Simulation summary

* amorphous Ga-Zn oxide (Ga:Zn = 1:2), Zn atom (bonded to 4 O; to 3 O without the defect; 3.68 Å from the defect) at interstitial H (charge -1; as H on metal; nearest metals Ga at 1.7 Å, Zn at 1.7 Å, Ga at 2.6 Å, Zn at 2.9 Å and Zn at 3.3 Å): DFT (r2SCAN) (remark: such values missed their lab check; a learned potential made the glass; usually not the lowest form at this charge) quadrupole coupling C_Q of ⁶⁷Zn 13.9 MHz, field-gradient asymmetry η 0.46
* amorphous InZnO_x (In/Zn = 1/3), Zn atom (bonded to 4 O; 3.85 Å from the defect) at an O vacancy (charge +2; the missing O was bonded to 3 In and 1 Zn; nearest metals In at 2.0 Å, Zn at 2.3 Å, In at 2.4 Å, In at 2.7 Å and In at 3.5 Å): HSE06 on r²SCAN geometries (remark: such values missed their lab check; a learned potential made the glass; includes a lasting rearrangement of the glass) quadrupole coupling C_Q of ⁶⁷Zn 26.0 MHz
* amorphous GaZnO_x (Ga/Zn = 1/5), Zn atom (bonded to 4 O at 1.95 to 2.05 Å), melt-quench model no. 4, without defects: r²SCAN with semicore states (remark: such values missed their lab check; a learned potential made the glass) quadrupole coupling C_Q of ⁶⁷Zn -15.4 MHz
* amorphous GaZnO_x (Ga/Zn = 2/1), Zn atom (bonded to 4 O at 1.95 to 2.09 Å), melt-quench model no. 4, without defects: r²SCAN with semicore states (remark: such values missed their lab check; a learned potential made the glass) quadrupole coupling C_Q of ⁶⁷Zn 15.5 MHz
* amorphous InZnO_x (In/Zn = 1/5), Zn atom (bonded to 4 O at 1.90 to 2.11 Å), melt-quench model no. 5, without defects: r²SCAN with semicore states (remark: such values missed their lab check; a learned potential made the glass) quadrupole coupling C_Q of ⁶⁷Zn 20.7 MHz
* amorphous indium gallium zinc oxide with an atomic ratio of In:Ga:Zn = 2:1:3, Zn atom (bonded to 4 O; 3.22 Å from the defect) at an O vacancy holding one H (charge -1; as H on metal; the missing O was bonded to 2 In and 2 Zn; nearest metals Zn at 1.5 Å, In at 1.7 Å, Zn at 2.1 Å, In at 2.5 Å and In at 3.5 Å): LAK on r²SCAN geometries (remark: such values missed their lab check; a learned potential made the glass; it may ionize in a larger cell; metals trap two of the electrons, and in HSE06 such forms are almost never as stable as charge +1) quadrupole coupling C_Q of ⁶⁷Zn 25.5 MHz
* amorphous InZnO_x (In/Zn = 1/2), Zn atom (bonded to 5 O at 1.93 to 2.24 Å), melt-quench model no. 7, without defects: r²SCAN with semicore states (remark: such values missed their lab check; a learned potential made the glass) quadrupole coupling C_Q of ⁶⁷Zn -28.5 MHz
* amorphous Ga-Zn oxide (Ga:Zn = 1:1), Zn atom (bonded to 4 O; 3.58 Å from the defect) at an O vacancy holding one H (charge -1; as H on metal; the missing O was bonded to 2 Ga and 1 Zn; nearest metals Ga at 1.4 Å, Ga at 2.0 Å, Zn at 2.0 Å, Ga at 3.3 Å and Ga at 3.5 Å): LAK on r²SCAN geometries (remark: such values missed their lab check; a learned potential made the glass; metals trap two of the electrons; includes a lasting rearrangement of the glass) quadrupole coupling C_Q of ⁶⁷Zn 27.2 MHz
* amorphous InZnO_x (In/Zn = 1/1), Zn atom (bonded to 3 O; to 4 O without the defect; 2.25 Å from the defect) at an O vacancy holding one H (charge -1; as H on metal; the missing O was bonded to 1 In and 3 Zn; nearest metals Zn at 2.2 Å, Zn at 2.2 Å, Zn at 2.2 Å, In at 2.3 Å and Zn at 2.7 Å): HSE06 on r²SCAN geometries (remark: such values missed their lab check; a learned potential made the glass; it may ionize in a larger cell; metals trap two of the electrons, and in HSE06 such forms are almost never as stable as charge +1) quadrupole coupling C_Q of ⁶⁷Zn 21.5 MHz
* amorphous indium gallium zinc oxide with an atomic ratio of In:Ga:Zn = 1:1:2, Zn atom (bonded to 4 O; 3.83 Å from the defect) at an O vacancy holding one H (charge +1; as H on metal; the missing O was bonded to 1 In and 2 Zn; nearest metals Zn at 1.9 Å, Zn at 1.9 Å, In at 2.8 Å, Ga at 3.2 Å and Ga at 3.4 Å): DFT (r2SCAN) (remark: such values missed their lab check; a learned potential made the glass) quadrupole coupling C_Q of ⁶⁷Zn 48.5 MHz, field-gradient asymmetry η 0.17
* amorphous In-Ga-Zn oxide (In:Ga:Zn = 1:1:4), Zn atom (bonded to 4 O; 1.94 Å from the defect) at an O vacancy (charge +2; the missing O was bonded to 1 In and 2 Zn; nearest metals Zn at 1.9 Å, Zn at 2.2 Å, Zn at 2.6 Å, In at 3.0 Å and In at 3.4 Å): DFT (r2SCAN) (remark: such values missed their lab check; a learned potential made the glass) quadrupole coupling C_Q of ⁶⁷Zn 44.3 MHz, field-gradient asymmetry η 0.40
* amorphous In-Ga-Zn oxide (In:Ga:Zn = 5:1:6), Zn atom (bonded to 4 O at 1.94 to 2.02 Å), defect-free, quenched sample 5: LAK on r²SCAN geometries (remark: such values missed their lab check; a learned potential made the glass) quadrupole coupling C_Q of ⁶⁷Zn 22.9 MHz
* low-density non-crystalline InGaZnO4 (mass density 5.24 g/cm³), Zn atom (bonded to 3 O; to 4 O without the defect; 1.60 Å from the defect) at an O vacancy with one H 3.1 Å away (charge -1; as H on metal; the missing O was bonded to 1 In, 2 Ga and 1 Zn; the metals nearest to the vacant site are Zn at 1.6 Å, In at 2.0 Å, Ga at 2.3 Å, In at 3.2 Å and Ga at 3.4 Å): DFT (r2SCAN) (remark: such values missed their lab check; a learned potential made the glass; it may ionize in a larger cell; metals trap two of the electrons, and in HSE06 such forms are almost never as stable as charge +1) quadrupole coupling C_Q of ⁶⁷Zn 18.1 MHz, field-gradient asymmetry η 0.23
* amorphous InZnO_x (In/Zn = 2/1), Zn atom (bonded to 4 O; 2.42 Å from the defect) at interstitial H (charge +1; as a hydroxyl; nearest metals Zn at 2.4 Å, In at 2.6 Å, Zn at 2.8 Å, In at 2.9 Å and In at 2.9 Å): DFT (r2SCAN) (remark: such values missed their lab check; a learned potential made the glass) quadrupole coupling C_Q of ⁶⁷Zn 21.6 MHz, field-gradient asymmetry η 0.59
* amorphous indium gallium zinc oxide with an atomic ratio of In:Ga:Zn = 1:3:6, Zn atom (bonded to 4 O; 2.83 Å from the defect) at interstitial H (charge -1; as a hydroxyl; nearest metals Zn at 2.2 Å, Zn at 2.4 Å, Ga at 2.4 Å, Zn at 2.7 Å and Zn at 2.8 Å): HSE06 on r²SCAN geometries (remark: such values missed their lab check; a learned potential made the glass; metals trap two of the electrons, and in HSE06 such forms are almost never as stable as charge +1; includes a lasting rearrangement of the glass) quadrupole coupling C_Q of ⁶⁷Zn 34.2 MHz